trigonal CrNi3Sb4 (chromium nickel antimonide) [P-3m1, no. 164]
functional: r²SCAN
D(EF) with spin-orbit interaction: 0.46 per eV per atom

tetragonal intermetallic SrIrGa [P4/nmm, no. 129]
functional: r²SCAN
modulus of rigidity (G): 33.7 GPa
E: 81.0 GPa
Poisson ratio (ν): 0.20
calculated density: 8.12 g/cm3
bulk modulus under hydrostatic loading: 37.6 GPa
universal anisotropy index A^U: 1.5

orthorhombic Ca2CuGe3 (calcium copper germanide) [Fmmm, no. 69]
functional: r²SCAN
single-crystal elastic constant C11: 174 GPa
single-crystal elastic constant C12: 16.3 GPa
single-crystal elastic constant C13: 49.7 GPa
single-crystal elastic constant C22: 96.4 GPa
single-crystal elastic constant C23: 15.7 GPa
single-crystal elastic constant C33: 176 GPa

tetragonal intermetallic YCo12 [I4/mmm, no. 139]
functional: r²SCAN
site-projected magnetic moment of Y: -0.28 Bohr magnetons

orthorhombic B2S5Tl2 [Cmcm, no. 63]
functional: r2SCAN+rVV10
minimum boron–sulfur bond distance d_min: 1.78 Å
minimum thallium–sulfur bond distance d_min: 3.04 Å

rhombohedral Li2SrMgCl6 (lithium strontium magnesium chloride) [R3, no. 146]
functional: r²SCAN
energy above the convex hull: 49 meV atom⁻¹
cohesive energy: 3.73 eV atom⁻¹
calculated density: 2.47 g/cm3

Ta6Mn7 [R-3m]
functional: r²SCAN
per-atom electron population of the occupied Ta(5d) states: 4.1
normalized first moment of the occupied Ta 5d projected density of states about EF: -2.14 eV
per-atom electron population of the occupied Mn(3d) states: 5.7
normalized first moment of the occupied Mn 3d projected density of states about EF: -2.51 eV

rhombohedral intermetallic Sc3Pd4Ag [R-3m, no. 166]
functional: r²SCAN
per-atom electron population of the occupied Sc(3d) states: 1.7
normalized first moment of the occupied Sc 3d projected density of states about EF: -2.59 eV
per-atom electron population of the occupied Pd(4d) states: 9.3
normalized first moment of the occupied Pd 4d projected density of states about EF: -3.49 eV
per-atom electron population of the occupied Ag(4d) states: 9.8
normalized first moment of the occupied Ag 4d projected density of states about EF: -4.95 eV

tetragonal CdZnSn2Sb4 (cadmium zinc tin antimonide) [I-4, no. 82]
functional: r2SCAN+rVV10
K/G: 2.05
longitudinal wave velocity: 3.69 km/s
shear-wave speed cs: 2.01 km/s
vm: 2.24 km/s
Debye temperature θD: 209 K
minimum phonon thermal conductivity: 0.42 W/m-K

C19H17NS [P-1]
functional: r2SCAN+rVV10 shifted to the HSE06 gap
n∞: 1.81
ε_inf: 3.27
refractive index n (λ = 589 nm): 1.85
optical anisotropy Δn in the long-wavelength limit: 0.133
birefringence Δn at 589 nm: 0.149
νd: 25

tetragonal intermetallic Mg2PdAu4Zn [P4/mmm, no. 123]
functional: r²SCAN
D(EF) with spin-orbit interaction: 0.32 per eV per atom

inverse spinel Mg2SnO4 [Imma]
functional: r2SCAN + spin-orbit coupling
spin splitting ΔEVB: 0.00 meV
spin-splitting parameter α of the valence band: 0.00 eV Å
spin splitting ΔCB: 0.00 meV
spin-splitting coefficient αCB: 0.00 eV Å

LaPdHg [P-62m]
functional: r²SCAN
spectral width of the indefinite-permittivity range: 0.00 eV
⟨ε2^inter⟩ (800–2500 nm): 36

trigonal PrCoIrO6 (praseodymium cobalt iridium oxide) [P312, no. 149]
functional: r2SCAN+U
atomic volume: 13 Å3/atom

CaSc2VO6 [P1]
functional: r2SCAN+U
density-of-states mass of conduction electrons: 10 m_0
conduction-band effective DOS at 300 K: 8.5e+20 per cm³
energy of the next same-spin conduction band above the lowest conduction band: 0.01 eV
separation between the spin-up and spin-down conduction band minima: 0.69 eV
effective mass (holes): 12 m_0
hole density-of-states effective mass: 6.9 m_0

SrAu2Zn2 [I4/mmm]
functional: r²SCAN
optical dielectric constant (real part, 633 nm): -17
imaginary part of the relative permittivity at 633 nm: 17